Simulation summary

Formula; Symmetry; Theory; Remark; Energy of mixing from BaZrO3 and BaSnO3 in the I4/mcm structure [meV/atom]
Ba2ZrSnO6; Fm-3m, no. 225; CHGNet 0.3.0 (machine-learned potential); doubtful; -34.26